Simulation summary

crystal; system; theory; remark; quadrupole coupling C_Q of ⁷¹Ga [MHz]
amorphous InGaZnO₄ with a low mass density of 5.53 g cm⁻³; Ga atom (bonded to 5 O at 1.88 to 2.02 Å), sample 8, generated by quenching, no defect introduced; LAK on r2SCAN geometries; "such values missed their lab check; a learned potential made the glass"; -13.6